Calculated properties

Task: estimate the Stillinger-Weber (force field) result for Cd₄SSe₃ (Pm) ((001) plane strained biaxially by +1.6%, remaining dimensions unchanged).
Answer: energy relative to the unstrained cell 5.685 meV/atom and mean in-plane stress, positive in tension 2.043 GPa